Computed values

r²SCAN gives ErOsB2 (#62) an intraband plasma frequency of 1.85 eV, an rms band velocity at the Fermi level of 2.15 ×10⁵ m/s, a ρ0λ product of 33.1 ×10⁻¹⁶ Ω m², a smallest principal plasma frequency of 1.70 eV, a ħω_p (max) of 1.96 eV and an electrical resistivity times electron mean free path (ρ·λ) for transport along the best axis of 31.2 ×10⁻¹⁶ Ω m².